Calculated properties

When Ga₄Ni (P3₁21) is calculated with SevenNet-l3i5 (machine-learned potential), the G_Hill is 16.35 GPa, the E_VRH is 45.18 GPa, the stiffness matrix element C11 is 90.48 GPa, the stiffness matrix element C12 is 50.88 GPa, the stiffness matrix element C13 is 52.78 GPa and the stiffness matrix element C33 is 78.35 GPa. When Ag₂Sc₃ (I4/mmm) is calculated with PET-OMat-S (machine-learned potential) (remark: without LO-TO splitting), the highest phonon wavenumber at q = 0 (without LO–TO splitting) is 213 cm^-1. When CuAlBr4 (I-4) is calculated with r2SCAN-L, the me* is 0.37 m0. When VMo₂WSe₈ (P3m1) is calculated with r2SCAN+D3(BJ), the G_Hill is 34.17 GPa, the E_VRH is 83.55 GPa, the stiffness matrix element C11 is 180.1 GPa, the stiffness matrix element C12 is 44.89 GPa, the stiffness matrix element C13 is 11.11 GPa and the stiffness matrix element C33 is 51.04 GPa.